Computed values

| formula | symmetry | case | theory | formation enthalpy [eV] |
|---|---|---|---|---|
| ordered In0.5Ga0.5AlSe3 | R3 | neutral interstitial H atom (H_i), relative to the pure elements, supercell of 30 atoms | DFT-PBEsol | 1.1 |
| Hf2ZrTiO8 | Cmm2 | neutral Li interstitial, 24-atom cell, from the pure elements | DFT-PBE | -0.7 |